Computed values

With r2SCAN+rVV10 shifted to the HSE06 gap, we obtain for C<sub>2</sub>H<sub>8</sub>CaO<sub>6</sub>P<sub>2</sub> (C2/c) a refractive index at long wavelengths of 1.56, an electronic permittivity of 2.45, a refractive index at 589 nm of 1.57, a birefringence at long wavelengths of 0.022, a birefringence at 589 nm of 0.022 and a Abbe number of 76.
Calculations on BaPbIn2Br6 (R3) with r2SCAN+rVV10 shifted to the HSE06 gap yield a refractive index at long wavelengths of 2.16, an electronic permittivity of 4.68, a refractive index at 589 nm of 2.29, a birefringence at long wavelengths of 0.016, a birefringence at 589 nm of 0.054 and a Abbe number of 11.
With r2SCAN+rVV10 shifted to the HSE06 gap, we obtain for Ce<sub>2</sub>OSBr<sub>2</sub> (Pmc2<sub>1</sub>) a refractive index at long wavelengths of 2.03, an electronic permittivity of 4.12, a refractive index at 589 nm of 2.10, a birefringence at long wavelengths of 0.052, a birefringence at 589 nm of 0.067 and an onset of direct absorption at 1 per μm of 2.62 eV.
With r2SCAN+rVV10 shifted to the HSE06 gap, we obtain for C13H18BrClO3 (P21) a refractive index at long wavelengths of 1.66, an electronic permittivity of 2.77, a refractive index at 589 nm of 1.69, a birefringence at long wavelengths of 0.089, a birefringence at 589 nm of 0.097 and a Abbe number of 46.
With r2SCAN+rVV10 shifted to the HSE06 gap, we obtain for Ba2CuNpS5 (Cmc21) a refractive index at long wavelengths of 3.07, an electronic permittivity of 9.41, a refractive index at 589 nm of 2.35, a birefringence at long wavelengths of 0.381, a birefringence at 589 nm of 0.298 and an onset of direct absorption at 1 per μm of 0.80 eV.
Calculations on CeB4O6(OH)2Cl (Cc) with r2SCAN+U shifted to the HSE06 gap yield a refractive index at long wavelengths of 1.62, an electronic permittivity of 2.64, a refractive index at 589 nm of 1.64, a birefringence at long wavelengths of 0.032, a birefringence at 589 nm of 0.032 and a Abbe number of 84.
With r2SCAN+rVV10 shifted to the HSE06 gap, we obtain for Ba<sub>2</sub>SeS (R-3m) a refractive index at long wavelengths of 2.15, an electronic permittivity of 4.60, a refractive index at 589 nm of 2.26, a birefringence at long wavelengths of 0.002, a birefringence at 589 nm of 0.001 and a Abbe number of 12.
With r2SCAN shifted to the HSE06 gap, we obtain for CaGdCuSeS<sub>2</sub> (Cmcm) a refractive index at long wavelengths of 2.51, an electronic permittivity of 6.29, a refractive index at 589 nm of 2.70, a birefringence at long wavelengths of 0.079, a birefringence at 589 nm of 0.095 and an onset of direct absorption at 1 per μm of 2.62 eV.
Calculations on Rb<sub>2</sub>CuBr<sub>2</sub>Cl<sub>4</sub> (I4/mmm) with r2SCAN+rVV10 shifted to the HSE06 gap yield a refractive index at long wavelengths of 1.99, an electronic permittivity of 3.98, a refractive index at 589 nm of 2.18, a birefringence at long wavelengths of 0.358, a birefringence at 589 nm of 0.442 and an onset of direct absorption at 1 per μm of 2.24 eV.
Calculations on SrAl<sub>2</sub>(SeO<sub>3</sub>)<sub>4</sub> (P-1) with r2SCAN shifted to the HSE06 gap yield a refractive index at long wavelengths of 1.83, an electronic permittivity of 3.34, a refractive index at 589 nm of 1.86, a birefringence at long wavelengths of 0.132, a birefringence at 589 nm of 0.142 and a Abbe number of 42.
With r2SCAN shifted to the HSE06 gap, we obtain for RbRh<sub>5</sub>S<sub>8</sub> (C2/m) a refractive index at long wavelengths of 3.60, an electronic permittivity of 12.9, a refractive index at 589 nm of 4.83, a birefringence at long wavelengths of 0.321, a birefringence at 589 nm of 1.206 and an onset of direct absorption at 1 per μm of 1.75 eV.
Calculations on Gd2Pd2O5 (P42/m) with r2SCAN shifted to the HSE06 gap yield a refractive index at long wavelengths of 2.44, an electronic permittivity of 5.97, a refractive index at 589 nm of 2.57, a birefringence at long wavelengths of 0.194, a birefringence at 589 nm of 0.257 and a Abbe number of 14.
Calculations on Rb2Y2PuS6 (C2/m) with r2SCAN+rVV10 shifted to the HSE06 gap yield a refractive index at long wavelengths of 2.13, an electronic permittivity of 4.53, a refractive index at 589 nm of 2.25, a birefringence at long wavelengths of 0.197, a birefringence at 589 nm of 0.292 and an onset of direct absorption at 1 per μm of 2.28 eV.
Calculations on K<sub>3</sub>LiCr<sub>2</sub>Cl<sub>9</sub> (P-3m1) with r2SCAN+U shifted to the HSE06 gap yield a refractive index at long wavelengths of 2.60, an electronic permittivity of 6.75, a refractive index at 589 nm of 1.50, a birefringence at long wavelengths of 1.449, a birefringence at 589 nm of 1.145 and an onset of direct absorption at 1 per μm of 0.57 eV.
Calculations on BaV(PO4)2 (P-1) with r2SCAN+U shifted to the HSE06 gap yield a refractive index at long wavelengths of 1.84, an electronic permittivity of 3.38, a refractive index at 589 nm of 1.90, a birefringence at long wavelengths of 0.145, a birefringence at 589 nm of 0.181 and an onset of direct absorption at 1 per μm of 2.83 eV.
With r2SCAN+rVV10 shifted to the HSE06 gap, we obtain for TlAcTe<sub>2</sub> (R-3m) a refractive index at long wavelengths of 2.81, an electronic permittivity of 7.92, a refractive index at 589 nm of 3.19, a birefringence at long wavelengths of 0.021, a birefringence at 589 nm of 0.055 and an onset of direct absorption at 1 per μm of 2.55 eV.